Simulation summary

When gaseous GeCl2(C2H4) (name: dichloro(ethylene)germanium) is calculated with ωB97M-V//ωB97X-D3(BJ), the Cl 3p contribution to the hole orbital after ionisation without geometry relaxation is 41 %, the Ge 4s contribution to the hole orbital after ionisation without geometry relaxation is 27 %, the Ge 4p contribution to the hole orbital after ionisation without geometry relaxation is 18 %, the C 2p contribution to the hole orbital after ionisation without geometry relaxation is 12 % and the r.m.s. radius of the orbital that loses an electron on vertical ionisation is 2.1 Å.
We ran ωB97M-V//ωB97X-D3(BJ) on gaseous MoF5Cl (name: chloropentafluoromolybdenum) and found that its Cl 3p contribution to the hole orbital after ionisation without geometry relaxation is 85 %, its F 2p contribution to the hole orbital after ionisation without geometry relaxation is 11 % and its r.m.s. radius of the orbital that loses an electron on vertical ionisation is 1.4 Å.
When gaseous Hf(SiCl3)Cl3 (name: trichloro(trichlorosilyl)hafnium) is calculated with ωB97M-V//ωB97X-D3(BJ), the Cl 3p contribution to the hole orbital after ionisation without geometry relaxation is 45 %, the Hf 5d contribution to the hole orbital after ionisation without geometry relaxation is 19 %, the Si 3p contribution to the hole orbital after ionisation without geometry relaxation is 16 %, the Si 3s contribution to the hole orbital after ionisation without geometry relaxation is 7 %, the Hf 6s contribution to the hole orbital after ionisation without geometry relaxation is 6 % and the proportion of the orbital losing an electron on vertical ionization that is not described by the free atoms' occupied shells is 6 %.
We ran ωB97M-V//ωB97X-D3(BJ) on gaseous ClNO (name: nitrosyl chloride) and found that its Cl 3p contribution to the hole orbital after ionisation without geometry relaxation is 49 %, its O 2p contribution to the hole orbital after ionisation without geometry relaxation is 27 %, its N 2p contribution to the hole orbital after ionisation without geometry relaxation is 16 %, its N 2s contribution to the hole orbital after ionisation without geometry relaxation is 7 % and its r.m.s. radius of the orbital that loses an electron on vertical ionisation is 1.6 Å.
When gaseous TaCl4(OSiH3) (name: tetrachloro(siloxo)tantalum) is calculated with ωB97M-V//ωB97X-D3(BJ), the Cl 3p contribution to the hole orbital after ionisation without geometry relaxation is 99 % and the r.m.s. radius of the orbital that loses an electron on vertical ionisation is 2.4 Å.
When gaseous BCl3(OMe2) (name: trichloro(dimethyl ether)boron) is calculated with ωB97M-V//ωB97X-D3(BJ), the Cl 3p contribution to the hole orbital after ionisation without geometry relaxation is 99 % and the r.m.s. radius of the orbital that loses an electron on vertical ionisation is 2.1 Å.
When gaseous ScCl3(NCMe) (name: (acetonitrile)trichloroscandium) is calculated with ωB97M-V//ωB97X-D3(BJ), the Cl 3p contribution to the hole orbital after ionisation without geometry relaxation is 100 % and the r.m.s. radius of the orbital that loses an electron on vertical ionisation is 2.5 Å.
When gaseous AsCl2(NCO) (name: dichloro(isocyanato)arsine) is calculated with ωB97M-V//ωB97X-D3(BJ), the Cl 3p contribution to the hole orbital after ionisation without geometry relaxation is 55 %, the As 4p contribution to the hole orbital after ionisation without geometry relaxation is 23 %, the As 4s contribution to the hole orbital after ionisation without geometry relaxation is 16 % and the r.m.s. radius of the orbital that loses an electron on vertical ionisation is 2.0 Å.
We ran ωB97M-V//ωB97X-D3(BJ) on gaseous CuCl(NH2) (name: amidochlorocopper) (remark: spin-contaminated; lacks the spin-orbit correction) and found that its Cl 3p contribution to the hole orbital after ionisation without geometry relaxation is 63 %, its Cu 3d contribution to the hole orbital after ionisation without geometry relaxation is 34 % and its r.m.s. radius of the orbital that loses an electron on vertical ionisation is 1.5 Å.
When gaseous BHCl2 (name: dichloroborane) is calculated with ωB97M-V//ωB97X-D3(BJ), the Cl 3p contribution to the hole orbital after ionisation without geometry relaxation is 77 %, the H 1s contribution to the hole orbital after ionisation without geometry relaxation is 18 % and the r.m.s. radius of the orbital that loses an electron on vertical ionisation is 1.9 Å.
When gaseous BCl(OH)2 (name: chlorodihydroxyborane) is calculated with ωB97M-V//ωB97X-D3(BJ), the Cl 3p contribution to the hole orbital after ionisation without geometry relaxation is 83 %, the O 2p contribution to the hole orbital after ionisation without geometry relaxation is 16 % and the r.m.s. radius of the orbital that loses an electron on vertical ionisation is 1.5 Å.
We ran ωB97M-V//ωB97X-D3(BJ) on gaseous (SiMeCl2)2 (name: 1,1,2,2-tetrachloro-1,2-dimethyldisilane) and found that its Cl 3p contribution to the hole orbital after ionisation without geometry relaxation is 45 %, its Si 3p contribution to the hole orbital after ionisation without geometry relaxation is 27 %, its C 2p contribution to the hole orbital after ionisation without geometry relaxation is 15 %, its Si 3s contribution to the hole orbital after ionisation without geometry relaxation is 5 %, its proportion of the orbital losing an electron on vertical ionization that is not described by the free atoms' occupied shells is 5 % and its r.m.s. radius of the orbital that loses an electron on vertical ionisation is 2.3 Å.